[LAK on r2SCAN geometries] low-density non-crystalline InGaZnO4 (mass density 5.24 g/cm³), O atom (bonded to 2 In, 1 Ga and 1 Zn; 2.67 Å from the defect) at an O vacancy holding one H (charge -1; as H on metal; the missing O was bonded to 1 In, 1 Ga and 1 Zn; nearest metals Ga at 1.8 Å, Zn at 2.1 Å, In at 2.3 Å, Zn at 2.9 Å and Zn at 3.2 Å) (remark: such values missed their lab check; a learned potential made the glass; it may ionize in a larger cell; metals trap two of the electrons, and in HSE06 such forms are almost never as stable as charge +1): electric quadrupole coupling constant C_Q of the O-17 nucleus = 3.72 MHz
[B3LYP-D4/C-PCM] third activated complex formed as HF breaks the Si–N bond of SiF3-NHSiH3 (a cluster mimicking silicon nitride) in aqueous solution, 3 further explicit waters, etchant at 1 mol/L, associative path; at this point: Si-O forms: length of the Si–N bond to the leaving group = 1.922 Å, imag. freq. (abs. value) = 90 1/cm, incipient Si–O bond length = 3.098 Å, angle between the forming bond and the leaving-group bond = 90 °
[rev-vdW-DF2 with HSE06 band edges] HfZrO4 (HZO) (P21, no. 4), Ga-on-Zr substitution (Ga_Zr), chemically ordered alloy, elemental reservoirs (Δμi = 0 for all species) (remark: not checked against measurements): defect formation energy with EF halfway between the VBM and CBM = 5.79 eV, energetically most favorable charge state, Fermi level halfway between VBM and CBM = -1 e
[r2SCAN-D4//PBE0-D3(BJ)] gas-phase reaction AlEt3(py) → AlEt3 + pyridine, py: pyridine (remark: this method missed its lab check): ΔH_diss(298 K) of the bond = 116.3 kJ mol⁻¹